DFT results

compound	symmetry	system	theory	remark	result
intermetallic Ru2Al3	I4/mmm, no. 139	V_{Al} center	RPBE + transition-state theory with r2SCAN vibrations	the same calculation in r2SCAN missed its lab check on diffusion in compounds; a lower path may exist; uses lower magnetic states in which it wasn't relaxed	log10 D_d ∥ c (defect diffusivity in cm²/s, T = 300 °C) -17.4
the Li vacancy on Al/Li-terminated L12 Al3Li(110)	-	top atoms shifted to the lowest form found in the cut's own cell	r2SCAN + transition-state theory with r2SCAN vibrations	this method missed its lab check on pure metals' adatoms; this form of the face wouldn't be stable in equilibrium	log10 of the defect diffusion coefficient along [001] in cm²/s at 300 °C -4.5; lg(δD) for surface mass transport parallel to [001], δD in cm³/s, T = 100 °C, stoichiometric crystal -21.5; lg(δD) for surface mass transport parallel to [001], δD in cm³/s, T = 300 °C, stoichiometric crystal -17.3; lg(δD) for surface mass transport parallel to [001], δD in cm³/s, T = 400 °C, stoichiometric crystal -16.1
the Si adatom on Pd/Si-terminated Fe2P-type Pd2Si(11-21)	-	top atoms shifted to the lowest form found in the cut's own cell	r2SCAN + transition-state theory with r2SCAN vibrations	this method missed its lab check on pure metals' adatoms; the vibrations may not be converged with the k-points; the crystal distorts easily, so it may depend on the cell; may be far off, as the crystal is nearly unstable; the path runs obliquely to this direction	log10 of the defect diffusion coefficient along [11-2] in cm²/s at 300 °C -7.7; lg(δD) for surface mass transport parallel to [11-2], δD in cm³/s, T = 100 °C, stoichiometric crystal -29.7; lg(δD) for surface mass transport parallel to [11-2], δD in cm³/s, T = 300 °C, stoichiometric crystal -23.0; lg(δD) for surface mass transport parallel to [11-2], δD in cm³/s, T = 400 °C, stoichiometric crystal -21.2
Al6Re	Cmcm	interstitial Al	PBEsol + transition-state theory with r2SCAN vibrations	the same calculation in r2SCAN missed its lab check on diffusion in compounds	log10 D_d ∥ c (defect diffusivity in cm²/s, T = 300 °C) -5.3
Si adatom on the Lu/Si-terminated (001) surface of CrB-type LuSi	-	surface reconstruction not considered	r2SCAN + transition-state theory with r2SCAN vibrations	this method missed its lab check on pure metals' adatoms; this ideal face wouldn't be stable in equilibrium	log10[D_d (cm²/s)] across [100] at T = 300 °C -17.7
OsSi (osmium silicide)	Pm-3m, no. 221	V_{Os} center	RPBE + transition-state theory with r2SCAN vibrations	the same calculation in r2SCAN missed its lab check on diffusion in compounds; an unusually small prefactor, for which the harmonic approximation is untested	base-10 logarithm of the defect diffusivity in cm²/s at 300 °C -38.6
the Pt adatom on Al/Pt-terminated fluorite PtAl2(110)	-	ideal cut	r2SCAN + transition-state theory with r2SCAN vibrations	this method missed its lab check on pure metals' adatoms; this ideal face wouldn't be stable in equilibrium	log10 of the defect diffusion coefficient along [-110] in cm²/s at 300 °C -20.3
TiSi2 (titanium silicide)	Fddd, no. 70	V_{Ti} center, lattice parameters ordered a < b < c	r2SCAN + transition-state theory with r2SCAN vibrations	this method missed its lab check on diffusion in compounds	log10 D_d ∥ c (defect diffusivity in cm²/s, T = 300 °C) -33.9
intermetallic Os2Al3	I4/mmm, no. 139	V_OsV_Al	r2SCAN + transition-state theory with r2SCAN vibrations	this method missed its lab check on diffusion in compounds; a lower path may exist; uses lower magnetic states in which it wasn't relaxed; an unusually small prefactor, for which the harmonic approximation is untested	log10 D_d ∥ c (defect diffusivity in cm²/s, T = 300 °C) -35.4
TiSi (titanium silicide)	Pnma, no. 62	Si_{i} center	PBEsol + transition-state theory with r2SCAN vibrations	the same calculation in r2SCAN missed its lab check on diffusion in compounds	log10(D_defect,b / cm² s⁻¹) at 300 °C -15.8
atomic Si(ads) on the Si-terminated (011) plane of MnP-type PdSi	-	non-reconstructed surface, lowest-γ termination	RPBE + transition-state theory with r2SCAN vibrations	the same calculation in r2SCAN missed its lab check on pure metals' adatoms; this ideal face wouldn't be stable in equilibrium	log10 of the defect diffusion coefficient along [100] in cm²/s at 300 °C -7.2
V_Ir at the fcc Ir(210) surface	-	surface reconstruction not considered	RPBE + transition-state theory with r2SCAN vibrations	the same calculation in r2SCAN missed its lab check on pure metals' adatoms; this ideal face wouldn't be stable in equilibrium	log10 of the defect diffusion coefficient along [001] in cm²/s at 300 °C -13.0
intermetallic Al5W	P6322, no. 182	complex of one Al atom on an W site and one W vacancy	PBEsol + transition-state theory with r2SCAN vibrations	the same calculation in r2SCAN missed its lab check on diffusion in compounds; its lowest form is Al vacancy plus 2 × Al on W's site	log10 D_d ∥ c (defect diffusivity in cm²/s, T = 300 °C) -38.4
Cu vacancy on Al/Cu-terminated D513 Cu2Al3(10-10)	-	non-reconstructed surface, lowest-γ termination	PBEsol + transition-state theory with r2SCAN vibrations	the same calculation in r2SCAN missed its lab check on pure metals' adatoms; its lowest form is Cu vacancy plus Al on Cu's site plus Cu on Al's site; this ideal face wouldn't be stable in equilibrium	log10[D_d (cm²/s)] across [010] at T = 300 °C -11.4
Al adatom on Al-terminated D019 Al3Y(10-11)	-	non-reconstructed surface, lowest-γ termination	PBEsol + transition-state theory with r2SCAN vibrations	the same calculation in r2SCAN missed its lab check on pure metals' adatoms; this ideal face wouldn't be stable in equilibrium	log10 of the defect diffusion coefficient along [010] in cm²/s at 300 °C -8.8; lg(δD) for surface mass transport parallel to [010], δD in cm³/s, T = 100 °C, stoichiometric crystal -22.8; lg(δD) for surface mass transport parallel to [010], δD in cm³/s, T = 300 °C, stoichiometric crystal -18.4; lg(δD) for surface mass transport parallel to [010], δD in cm³/s, T = 400 °C, stoichiometric crystal -17.2
IrSi (iridium silicide)	Pnma, no. 62	complex of one Si atom on an Ir site and one Ir vacancy	r2SCAN + transition-state theory with r2SCAN vibrations	this method missed its lab check on diffusion in compounds; the perfect crystal would probably distort at 0 K; a lower path may exist; the crystal distorts easily, so it may depend on the cell	log10 D_d ∥ c (defect diffusivity in cm²/s, T = 300 °C) -29.4
homoepitaxial Al adatom on fcc Al(111)	-	surface reconstruction not considered	r2SCAN + transition-state theory with r2SCAN vibrations	this method missed its lab check; the barrier is too low for transition-state theory	log10 of the single-defect diffusivity in cm² s⁻¹ at 300 °C -3.3; log10 δD_s (cm³/s) at 100 °C -23.6; log10 δD_s (cm³/s) at 300 °C -18.8; log10 δD_s (cm³/s) at 400 °C -17.5
Al vacancy on the Al/Ni-terminated (211) surface of CsCl-type NiAl	-	surface reconstruction not considered	PBEsol + transition-state theory with r2SCAN vibrations	the same calculation in r2SCAN missed its lab check on pure metals' adatoms	log10 of the defect diffusion coefficient along [01-1] in cm²/s at 300 °C -12.2; lg(δD) for surface mass transport parallel to [01-1], δD in cm³/s, T = 100 °C, stoichiometric crystal -35.6; lg(δD) for surface mass transport parallel to [01-1], δD in cm³/s, T = 300 °C, stoichiometric crystal -26.6; lg(δD) for surface mass transport parallel to [01-1], δD in cm³/s, T = 400 °C, stoichiometric crystal -24.1
the Si adatom on Si-terminated fluorite CoSi2(311)	-	ideal cut, lowest-energy termination	RPBE + transition-state theory with r2SCAN vibrations	the same calculation in r2SCAN missed its lab check on pure metals' adatoms; the vibrations may not be converged with the k-points; this ideal face wouldn't be stable in equilibrium	log10[D_d (cm²/s)] across [0-11] at T = 300 °C -8.1
V_Cu at the fcc Cu(111) surface	-	surface reconstruction not considered	RPBE + transition-state theory with r2SCAN vibrations	the same calculation in r2SCAN missed its lab check on pure metals' adatoms	log10 of the single-defect diffusivity in cm² s⁻¹ at 300 °C -7.7; log10 δD_s (cm³/s) at 100 °C -27.7; log10 δD_s (cm³/s) at 300 °C -21.3; log10 δD_s (cm³/s) at 400 °C -19.6
Ru2Si	Pnma	interstitial Ru	PBEsol + transition-state theory with r2SCAN vibrations	the same calculation in r2SCAN missed its lab check on diffusion in compounds; its lowest form is Ru on Si's site plus Si interstitial; a lower path may exist	base-10 logarithm of the a-axis defect diffusivity in cm²/s at 300 °C -13.7
adatom of rhodium on the (001)-oriented surface of MnP-type RhSi terminated by silicon atoms	-	non-reconstructed surface, lowest-γ termination	RPBE + transition-state theory with r2SCAN vibrations	the same calculation in r2SCAN missed its lab check on pure metals' adatoms; its lowest form is Si vacancy plus Si adatom plus Rh adatom; may depend on the cell's size; may not be converged with the cell's size; this ideal face wouldn't be stable in equilibrium	log10 of the defect diffusion coefficient along [010] in cm²/s at 300 °C -7.9; lg(δD) for surface mass transport parallel to [010], δD in cm³/s, T = 100 °C, stoichiometric crystal -22.2; lg(δD) for surface mass transport parallel to [010], δD in cm³/s, T = 300 °C, stoichiometric crystal -18.6; lg(δD) for surface mass transport parallel to [010], δD in cm³/s, T = 400 °C, stoichiometric crystal -17.6
adsorbed atomic Hf on Al-terminated Al3Hf(112) (D0_22 structure)	-	most stable of the surface-atom displacements tried in the original surface cell	r2SCAN + transition-state theory with r2SCAN vibrations	this method missed its lab check on pure metals' adatoms; its lowest form is Hf on Al's site plus Al adatom; a lower path may exist; no saddle was resolved above the path's highest minimum; the saddle point is unconfirmed; uses lower magnetic states in which it wasn't relaxed	log10[D_d (cm²/s)] across [11-1] at T = 300 °C -16.3; base-10 logarithm of the surface mass-transport coefficient δD in cm³ s⁻¹ across [11-1] at 100 °C, stoichiometric material -52.9; base-10 logarithm of the surface mass-transport coefficient δD in cm³ s⁻¹ across [11-1] at 300 °C, stoichiometric material -37.8; base-10 logarithm of the surface mass-transport coefficient δD in cm³ s⁻¹ across [11-1] at 400 °C, stoichiometric material -33.6
adatom of nickel on the (101)-oriented surface of MnP-type NiSi terminated by silicon atoms	-	most stable of the surface-atom displacements tried in the original surface cell	PBEsol + transition-state theory with r2SCAN vibrations	the same calculation in r2SCAN missed its lab check on pure metals' adatoms; may depend on the cell's size; this form of the face wouldn't be stable in equilibrium	log10[D_d (cm²/s)] across [010] at T = 300 °C -13.8
YSi (yttrium silicide)	Cmcm, no. 63	V_YV_Si	PBEsol + transition-state theory with r2SCAN vibrations	the same calculation in r2SCAN missed its lab check on diffusion in compounds; a lower path may exist	log10 D_d ∥ c (defect diffusivity in cm²/s, T = 300 °C) -13.9
Al4Ca	I4/mmm	Al-Ca divacancy	PBEsol + transition-state theory with r2SCAN vibrations	the same calculation in r2SCAN missed its lab check on diffusion in compounds; a lower path may exist; an unusually small prefactor, for which the harmonic approximation is untested	log10 of the basal-plane defect diffusion coefficient in cm²/s at 300 °C -19.0
NbSi2	P6222	Si vacancy	PBEsol + transition-state theory with r2SCAN vibrations	the same calculation in r2SCAN missed its lab check on diffusion in compounds	log10 of the basal-plane defect diffusion coefficient in cm²/s at 300 °C -7.2
ZrSi (zirconium silicide)	Cmcm, no. 63	V_{Zr} center	r2SCAN + transition-state theory with r2SCAN vibrations	this method missed its lab check on diffusion in compounds; a lower path may exist	log10(D_defect,b / cm² s⁻¹) at 300 °C -41.1
Al3Ti	I4/mmm	Al on Ti's site paired with one Ti vacancy, D022 structure	r2SCAN + transition-state theory with r2SCAN vibrations	this method missed its lab check on diffusion in compounds	log10 D_d ∥ c (defect diffusivity in cm²/s, T = 300 °C) -38.4
intermetallic Al3Sc	Pm-3m, no. 221	complex of one Sc atom on an Al site and one Al vacancy	RPBE + transition-state theory with r2SCAN vibrations	the same calculation in r2SCAN missed its lab check on diffusion in compounds	base-10 logarithm of the defect diffusivity in cm²/s at 300 °C -11.6
Zr2Si (zirconium silicide)	I4/mcm, no. 140	V_{Si} center	r2SCAN + transition-state theory with r2SCAN vibrations	this method missed its lab check on diffusion in compounds	log10 D_d ∥ c (defect diffusivity in cm²/s, T = 300 °C) -15.6
HfSi (hafnium silicide)	Pnma, no. 62	complex of one Si atom on an Hf site and one Hf vacancy	RPBE + transition-state theory with r2SCAN vibrations	the same calculation in r2SCAN missed its lab check on diffusion in compounds; a lower path may exist	log10 D_d ∥ c (defect diffusivity in cm²/s, T = 300 °C) -27.0